{"formula": "the aqueous cleavage of the Si-H bond of Si(SiH3)3-H (a cluster model of silicon) by OH⁻", "case": "no further explicit waters, etchant at 1 mol/L, associative path", "xc": "DLPNO-CCSD(T)/CBS//B3LYP-D4 plus ωB97M-V/SMD solvation", "remark": "this method missed its lab check; the change with temperature is unreliable; with so few waters the barrier may be far off", "lg(k/s⁻¹) per bond from Eyring theory at 80 °C and c(etchant) = 1 mol/L": 6.2}
{"formula": "OH⁻ attack with Si–N bond breaking at the Si(NH2)2-NH site of a Si(NH2)2NH(SiH2NH)3 ring cluster representing silicon nitride in aqueous medium", "case": "3 further explicit waters, etchant at 1 mol/L, associative path", "xc": "PBE0-D3(BJ)/SMD//B3LYP-D4", "remark": "this method missed its lab check; the change with temperature is unreliable; ωB97M-V's Si-N barriers are far below those from measured etch rates", "lg(k/s⁻¹) per bond from Eyring theory at 80 °C and c(etchant) = 1 mol/L": 0.9}
{"formula": "aqueous cleavage of the Ge-Si bond of GeH2-Si on an edge of a ten-atom cage cut from silicon and capped with H, as on a (100) face, with Si elsewhere (a cluster model of SiGe) by OH⁻", "case": "3 further explicit waters, etchant at 1 mol/L, direct path with no adduct", "xc": "PBE0-D3(BJ)/SMD//B3LYP-D4", "remark": "this method missed its lab check; the change with temperature is unreliable; ωB97M-V's barriers for Ge and SiGe are far above those from measured etch rates", "lg(k/s⁻¹) per bond from Eyring theory at 80 °C and c(etchant) = 1 mol/L": -5.6}
{"formula": "the aqueous cleavage of the Si-O bond of SiF3-OZr(OH)3 (a cluster model of a silicate of Zr) by H3PO4", "case": "3 further explicit waters, etchant at 1 mol/L, associative path", "xc": "r2SCAN-D4/SMD//B3LYP-D4", "remark": "this method missed its lab check; the change with temperature is unreliable; rough, as its top isn't a saddle; the metal has fewer neighbors than in many solids, so may react far more easily than its film; the metal may hold too few waters; forms with a further bridge, which can be much lower, were left out", "lg(k/s⁻¹) per bond from Eyring theory at 80 °C and c(etchant) = 1 mol/L": 4.5, "lg(k/s⁻¹) per bond from Eyring theory at 160 °C and c(etchant) = 1 mol/L": 6.2}
{"formula": "Si-Si bond oxidation in an aqueous medium with HO2⁻ as the oxidant (silicon represented by a Si(SiH3)(OH)2-SiH3 cluster)", "case": "1 further explicit water, etchant at 1 mol/L, multistep oxidation", "xc": "LC-ωPBE-D3(BJ)/SMD//B3LYP-D4", "remark": "this method missed its lab check; the change with temperature is unreliable; rough, as its top isn't a saddle; with so few waters the barrier may be far off", "lg(k/s⁻¹) per bond from Eyring theory at 80 °C and c(etchant) = 1 mol/L": 6.7}
{"formula": "the aqueous cleavage of the Si-P bond of SiH2(OH)-PH2 (a cluster model of phosphorus-doped silicon) by acid hydrolysis with H3O⁺", "case": "3 further explicit waters, etchant at 1 mol/L, direct path with no adduct", "xc": "LC-ωPBE-D3(BJ)/SMD//B3LYP-D4", "remark": "this method missed its lab check; the change with temperature is unreliable; probably too high, as the hydronium must stay beside the bond", "lg(k/s⁻¹) per bond from Eyring theory at 80 °C and c(etchant) = 1 mol/L": 0.9, "lg(k/s⁻¹) per bond from Eyring theory at 160 °C and c(etchant) = 1 mol/L": 1.5}
{"formula": "the aqueous cleavage of the Si-Br bond of Si(SiH3)3-Br (a cluster model of silicon after a halogen's etch) by F⁻", "case": "2 further explicit waters, etchant at 1 mol/L, associative path", "xc": "ωB97M-V/C-PCM//B3LYP-D4", "remark": "this method missed its lab check; the change with temperature is unreliable; rough, as its top isn't a saddle", "lg(k/s⁻¹) per bond from Eyring theory at 80 °C and c(etchant) = 1 mol/L": 7.2}
{"formula": "Si-H bond scission in Si(SiH3)2(OH)-H by OH⁻ and N(CH3)4⁺ in aqueous solution (model of silicon)", "case": "3 further explicit waters, etchant at 1 mol/L, its parts already together, associative path", "xc": "LC-ωPBE-D3(BJ)/SMD//B3LYP-D4", "remark": "this method missed its lab check; the change with temperature is unreliable; rough, as its top isn't a saddle", "log10 of the reaction rate per bond in 1/s from the Eyring equation at 80 °C with the preassociated etchant complex at 1 M": 3.6}
{"formula": "the aqueous oxidation of the Si-Si bond of SiH2-Si on an edge of a ten-atom cage cut from silicon and capped with H, as on a (100) face (a cluster model of silicon) by H2O2 with HF", "case": "3 further explicit waters, etchant at 1 mol/L, its parts already together, one-step oxidation", "xc": "r2SCAN-D4/SMD//B3LYP-D4", "remark": "this method missed its lab check; the change with temperature is unreliable", "log10 of the reaction rate per bond in 1/s from the Eyring equation at 80 °C with the preassociated etchant complex at 1 M": -1.0}
{"formula": "aqueous Ge–Si oxidation reaction between H2SO5 and the GeH(SiH3)(OH)–SiH3 molecular cluster model of SiGe", "case": "3 further explicit waters, etchant at 1 mol/L, its parts already together, one-step oxidation", "xc": "PBE0-D3(BJ)/SMD//B3LYP-D4", "remark": "this method missed its lab check; the change with temperature is unreliable; ωB97M-V's barriers for Ge and SiGe are far above those from measured etch rates", "log10 of the reaction rate per bond in 1/s from the Eyring equation at 80 °C with the preassociated etchant complex at 1 M": 0.5, "log10 of the reaction rate per bond in 1/s from the Eyring equation at 130 °C with the preassociated etchant complex at 1 M": 0.9}
{"formula": "In-O bond-breaking reaction in wet etching of In silicate (cluster model [In(OH)3-OSi(OH)3]⁻) by aqueous HF", "case": "3 further explicit waters, etchant at 1 mol/L, a path on which the metal first binds the new group", "xc": "LC-ωPBE-D3(BJ)/SMD//B3LYP-D4", "remark": "this method missed its lab check; the change with temperature is unreliable; the metal has fewer neighbors than in many solids, so may react far more easily than its film; the metal may hold too few waters; ωB97M-V's barriers on metals are below measured ones; forms with a further bridge, which can be much lower, were left out", "lg(k/s⁻¹) per bond from Eyring theory at 80 °C and c(etchant) = 1 mol/L": 9.0}
{"formula": "Si–Si bond rupture in aqueous medium with HF as the etching species (silicon represented by the cluster Si(OH)3–SiH2F)", "case": "3 further explicit waters, etchant at 1 mol/L, associative path", "xc": "r2SCAN-D4/SMD//B3LYP-D4", "remark": "this method missed its lab check; the change with temperature is unreliable", "lg(k/s⁻¹) per bond from Eyring theory at 80 °C and c(etchant) = 1 mol/L": 0.2}
{"formula": "reaction of HF with Zr(OH)F2–OZr(OH)3 (model compound for ZrO2) that cleaves the Zr–O linkage in aqueous solution", "case": "3 further explicit waters, etchant at 1 mol/L, a path on which the metal first binds the new group", "xc": "LC-ωPBE-D3(BJ)/SMD//B3LYP-D4", "remark": "this method missed its lab check; the change with temperature is unreliable; the metal has fewer neighbors than in many solids, so may react far more easily than its film; the metal may hold too few waters; ωB97M-V's barriers on metals are below measured ones; forms with a further bridge, which can be much lower, were left out", "lg(k/s⁻¹) per bond from Eyring theory at 80 °C and c(etchant) = 1 mol/L": 4.7}
{"formula": "the aqueous cleavage of the Ge-H bond of GeH3-H by HF with H3O⁺", "case": "3 further explicit waters, etchant at 1 mol/L, its parts already together, direct path with no adduct", "xc": "r2SCAN-D4/SMD//B3LYP-D4", "remark": "this method missed its lab check; the change with temperature is unreliable; ωB97M-V's barriers for Ge and SiGe are far above those from measured etch rates", "log10 of the reaction rate per bond in 1/s from the Eyring equation at 80 °C with the preassociated etchant complex at 1 M": -6.0}
{"formula": "the aqueous cleavage of the Si-O bond of Si(OH)3-OSn(OH)3 (a cluster model of a silicate of Sn) by water (helped by H3PO4)", "case": "3 further explicit waters, etchant at 1 mol/L, associative path", "xc": "ωB97M-V/C-PCM//B3LYP-D4", "remark": "this method missed its lab check; the change with temperature is unreliable; the metal has fewer neighbors than in many solids, so may react far more easily than its film; the metal may hold too few waters; forms with a further bridge, which can be much lower, were left out", "lg(k/s⁻¹) per bond from Eyring theory at 80 °C and c(etchant) = 1 mol/L": 1.2, "lg(k/s⁻¹) per bond from Eyring theory at 160 °C and c(etchant) = 1 mol/L": 3.2}
{"formula": "H3O⁺-promoted acid hydrolysis of the Si-Cl bond of the halogen-etched Si model cluster Si(SiH3)3-Cl in water", "case": "4 further explicit waters, etchant at 1 mol/L, associative path", "xc": "r2SCAN-D4/SMD//B3LYP-D4", "remark": "this method missed its lab check; the change with temperature is unreliable; probably too high, as the hydronium must stay beside the bond", "lg(k/s⁻¹) per bond from Eyring theory at 80 °C and c(etchant) = 1 mol/L": 3.9, "lg(k/s⁻¹) per bond from Eyring theory at 160 °C and c(etchant) = 1 mol/L": 3.6}